First-principles data

With ωB97X-D3(BJ), we obtain for the insertion SiH2I2(g) + GeH2(g) → GeH2ISiH2I(g) a product Si-I distance for the bond that was broken of 3.84 Å, a MBO of the broken Si–I bond in the product of 0.04, a length of the new silicon–germanium bond in the reaction product of 2.35 Å, a Si-Ge Mayer BO (bond formed, product) of 0.93, a length of the new germanium–iodine bond in the reaction product of 2.50 Å and a Ge-I Mayer BO (bond formed, product) of 1.02.
With ωB97X-D3(BJ), we obtain for the gas-phase protolysis SiH2I2 + HN(CH3)2 → SiH2IN(CH3)2 + HI a reacting Si-I bond length in reactant 1 of 2.41 Å, a first-reactant Mayer bond order for the Si–I bond that undergoes reaction of 1.18, an atomic charge of Si in the first reactant from Hirshfeld population analysis of 0.24 e, a d(H–N) of the reacting bond in the second reactant of 1.01 Å and a H–N Mayer bond order in the second reactant (reacting bond) of 0.98.